Crystal	Space group	Method	Volume [Å³/atom]
GeSiO4	I-4	GGA-PBE	16